Simulation summary

A surface Zn atom (bonded to 3 O, and to S of the adsorbate; 0.1 Å above the adsorbate-free surface's top heavy atom; Zn-O 1.91 to 2.01 Å, Zn-adsorbate S 2.43 Å) beside reacted H2S (split into SH (on Zn) and H (on O)) on bare w-ZnO(10-10) (coverage 0.75 per nm²) was studied in HSE06 ΔSCF on r²SCAN+rVV10 geometries (remark: its lab check passed, but had no case like this; its calibration, in a metal, may not carry over; other products may be lower), where its Zn 2p3/2 BE (vs. E_vac of the adsorbate-free surface, one-point calibration to experiment) equals 1026.35 eV.